## wurtzite AlN with Sr on 12.5% of the cation sites and Si on 12.5% of the cation sites, stress-free, one quasi-random Al36Sr6Si6N48 cell, lowest unconstrained path found for polarization reversal in 48 formula units
DFT-PBEsol results
remark: not checked against measurements
ΔEsw (switching barrier): 58.5 meV per formula unit

## wurtzite-structure ZnS with 4.17% of its cation sites occupied by Cd, fully relaxed, one Zn46Cd2S48 SQS, lowest unconstrained polarization switching pathway found for 48 f.u.
HSE06 on r²SCAN+rVV10 geometries results
remark: not checked against measurements
ΔEsw (switching barrier): 71.2 meV per formula unit

## polar Pca2₁ Hf0.5Zr0.5O2 containing Sr on 6.25% of cation sites together with compensating O-site vacancies on 3.12% of O sites, Hf15Zr15Sr2O62 SQS (one configuration), (111) film strained biaxially by +2%, collective polarization reversal, anions crossing the cation planes, Pbcm-mediated
DFT (r2SCAN) results
remark: not checked against measurements
ΔEsw (switching barrier): 153.9 meV per formula unit
reaction energy of polarization switching, E_final − E_initial, without dopant rearrangement: 6.0 meV per formula unit
spontaneous polarisation along c, taken as half the switched charge: 73.1 μC/cm²

## Hf0.5Zr0.5O2 (Pca2₁) doped with Ce at 6.25% of the cation sublattice, Hf15Zr15Ce2O64 SQS (one configuration), (001) film strained biaxially by +3%, collective polarization reversal, anions crossing the cation planes, Pbcm-mediated
r²SCAN+rVV10 results
remark: not checked against measurements
ΔEsw (switching barrier): 157.8 meV per formula unit
reaction energy of polarization switching, E_final − E_initial, without dopant rearrangement: 0.2 meV per formula unit
spontaneous polarisation along c, taken as half the switched charge: 74.6 μC/cm²

## Pca2₁ HfO2 with Y on 6.25% and P on 6.25% of the cation sites, fully relaxed, one Hf28Y2P2O64 SQS, uniform switching through the tetragonal P4_2/nmc structure
DFT-PBEsol results
remark: not checked against measurements; the tetragonal structure is distorted
ΔEsw (switching barrier): 32.2 meV per formula unit
reaction energy of polarization switching, E_final − E_initial, without dopant rearrangement: -14.9 meV per formula unit
spontaneous polarisation along c, taken as half the switched charge: 39.8 μC/cm²

## polar Pca2₁ Hf0.5Zr0.5O2 containing Li on 6.25% of cation sites together with compensating O-site vacancies on 4.69% of O sites, fully relaxed, one Hf15Zr15Li2O61 SQS, uniform switching through the tetragonal P4_2/nmc structure
HSE06 on r²SCAN+rVV10 geometries results
remark: not checked against measurements; the polar phase is strongly distorted
ΔEsw (switching barrier): 13.2 meV per formula unit

## Pca2₁ ZrO2 with Al on 6.25% and Ta on 6.25% of the cation sites, biaxially strained (-2%) (001) film, single Zr28Al2Ta2O64 SQS, coherent polarization reversal by exchange of the polar and nonpolar spacer layers
DFT (LDA) results
remark: not checked against measurements
ΔEsw (switching barrier): 38.4 meV per formula unit
reaction energy of polarization switching, E_final − E_initial, without dopant rearrangement: 9.0 meV per formula unit
spontaneous polarisation along c, taken as half the switched charge: 57.7 μC/cm²

## wurtzite Al0.75Sc0.25N with carbon and oxygen impurities occupying 4.17% and 4.17% of the anion sublattice, respectively, fully relaxed, one Al36Sc12C2N44O2 SQS, lowest unconstrained polarization switching pathway found for 48 f.u.
HSE06 on r²SCAN+rVV10 geometries results
remark: not checked against measurements
ΔEsw (switching barrier): 60.8 meV per formula unit

## wurtzite GaN with Li on 8.33% of the cation sites and Si on 16.7% of the cation sites, stress-free, one quasi-random Ga36Si8Li4N48 cell, lowest unconstrained path found for polarization reversal in 48 formula units
r²SCAN+rVV10 results
remark: not checked against measurements
ΔEsw (switching barrier): 123.8 meV per formula unit

## Pca2₁ HfO2 with Mg on 3.12% and Nb on 6.25% of the cation sites, stress-free, one SQS (Hf29Nb2MgO64), homogeneous switching, polar layers become spacers and spacers become polar
DFT (r2SCAN) results
remark: not checked against measurements; another path to the same state is lower
ΔEsw (switching barrier): 52.9 meV per formula unit

## polar orthorhombic (Pca21) ZrO2 with Sc on 6.25% of the cation sites, compensating vacancies on 1.56% of the O sites and uncompensated vacancies on 3.12% of the O sites, stress-free, one quasi-random Zr30Sc2O61 cell, uniform polarization reversal with oxygen crossing the cation planes, through Pbcm
HSE06 on r²SCAN+rVV10 geometries results
remark: not checked against measurements
ΔEsw (switching barrier): 163.3 meV per formula unit

## wurtzite AlN with In on 8.33% of the cation sites and Lu on 8.33% of the cation sites, stress-free, one quasi-random Al40In4Lu4N48 cell, uniform polarization reversal through the layered hexagonal structure
r²SCAN+rVV10 results
remark: not checked against measurements
ΔEsw (switching barrier): 252.8 meV per formula unit
reaction energy of polarization switching, E_final − E_initial, without dopant rearrangement: 4.5 meV per formula unit
spontaneous polarisation along c, taken as half the switched charge: 126.6 μC/cm²